Compound & Space group & Case & Functional & Remark & Result \\
\hline
Ce-doped polar orthorhombic Hf$_{0.5}$Zr$_{0.5}$O$_{2}$ (Pca2₁) with Ce on 6.25% of cation sites & - & coherently strained (001) film, +2% biaxial, disorder represented by one Hf$_{15}$Zr$_{15}$Ce$_{2}$O$_{64}$ quasirandom cell, single ferroelectric domain, 1-axis long, 3-axis parallel to the fluorite-referenced polarization & r²SCAN & not checked against measurements & second-order elastic constant C11 201 GPa; second-order elastic constant C22 359 GPa; second-order elastic constant C33 349 GPa; second-order elastic constant C23 109 GPa; second-order elastic constant C13 56 GPa; second-order elastic constant C12 59 GPa \\
α-cristobalite SiO$_{2}$(101) surface with 4.9 single silanol groups/nm² & - & reaction O-SiH3* + NH2 → O-SiH2* + NH3 (hydrogen abstraction by a radical; following O-H* + SiH3(NiPr2) → O-SiH3* + HNiPr2; the grafted Si is bonded to one O of the surface), cell area 1.63 nm² & HSE06-D3(BJ)//r2SCAN+rVV10 & - & vacuum-referenced LUMO level of the slab after the step and desorption of any gaseous product -2.92 eV \\
hcp Co & P63/mmc & Ir on Co's site & RPBE & - & solute local moment 0.5 Bohr magnetons; defect-induced magnetic moment change ΔM -1.1 Bohr magnetons \\
4H-SiC & - & chlorine–hydrogen complex (Cl$_{C}$–H$_{i}$), 4H polytype, charge -1, C1 but nearly Cs symmetry, local vibrational mode: the 3rd highest of 3 & r²SCAN & - & deuterium isotopic shift Δν in the harmonic approximation (D substituted for the defect H) -365.6 cm-1; ratio of harmonic wavenumbers before and after replacing the H atom in the defect with deuterium 1.349 \\